## alpha-alumina, Tc_{Al}, charge -1, spin 1/2, about C3 symmetry, nucleus: Al with 6 O at 1.87 to 1.98 Å, 2.65 Å from the atom with the most spin
PBEsol on HSE06 geometries results
remark: the isotropic part lacks core polarization
isotropic ²⁷Al HFCC: -2.66 MHz
b(²⁷Al) = (A_∥ − A_iso)/2: 1.23 MHz

## 2H-aluminum nitride, Ga_{Al}–Li_{Al} pair, charge 0, spin 1, about Cs symmetry, nucleus: Al with 4 N at 1.87 to 1.92 Å, 1.92 Å from the atom with the most spin
PBEsol on HSE06 geometries results
remark: the isotropic part lacks core polarization
isotropic ²⁷Al HFCC: -9.09 MHz
b(²⁷Al) = (A_∥ − A_iso)/2: 0.52 MHz